Simulation summary

Compound & Functional & Remark & Result & observed \\
\hline
cubic GaN(110)/Cu$_{3}$VS$_{4}$(110) interface & r²SCAN+rVV10 with HSE06 band edges & - & valence offset (film less substrate) -1.05 eV; conduction offset (film less substrate) -0.04 eV & - \\
P42/nmc ZrO2(001) on Pnnm RuP2(101) & r²SCAN+rVV10 & - & work of separation 1.32 J/m²; shortest distance across 1.70 Å; interface dipole -0.65 eV & - \\
ferroelectric orthorhombic HfO$_{2}$(100)/bcc W(100) stack & r²SCAN+rVV10 & this method missed its lab check & electronic permittivity of the film along the normal 4.63 & - \\
Ti$_{3}$Pt/N-terminated diamond(001) stack & r²SCAN with HSE06 band edges & this method failed its lab check & electron barrier 3.22 eV; hole barrier 2.08 eV & - \\
TaS$_{2}$/single-layer BiOI contact & r²SCAN+rVV10 & - & unrelaxed work of separation 0.253 J/m²; spacing 3.418 Å; work function of the contact 6.112 eV; change of vacuum level on adding the sheet -0.149 eV & - \\
Ni$_{3}$Se$_{2}$(10$\bar{1}$1)/Co$_{2}$MnAl(110) stack & r²SCAN+rVV10 & - & work of separation 2.34 J/m²; shortest distance across 2.32 Å; contact potential -0.19 eV & - \\
CuScS$_{2}$(11$\bar{2}$0)/CuRhO$_{2}$(01$\bar{1}$2) interface & r²SCAN+rVV10 with HSE06 band edges & - & valence offset (film less substrate) 0.38 eV; conduction offset (film less substrate) -0.06 eV & - \\
CuInSe$_{2}$(103)/CuGaTe$_{2}$(103) interface, coincidence cell 2 & r²SCAN+rVV10 & not checked against measurements & valence offset (film less substrate) -0.32 eV; conduction offset (film less substrate) -0.91 eV & - \\
WSi2 on Si(110), with segregated Mo & r²SCAN & - & interface energy 1.20 J/m² & - \\
crystalline Ni3V on amorphous HfO2 & r²SCAN with HSE06 band edges & a learned potential made the glass; doubtful & hole barrier 3.697 eV & - \\
film of Fe(110) on rock salt-structured MgO(001) & r²SCAN+rVV10 with HSE06 band edges & - & electron barrier 3.23 eV & Fe on MgO: Schottky barrier for electrons 3.83 eV (from measured valence offset and MgO gap 7.83 eV, XPS core-level) \\
InP/Zn0.125Mg0.875Se on InP(110) & HSE06+SOC & this method failed a lab check: barrier for electrons & electron barrier from the first layer into the second 0.658 eV & - \\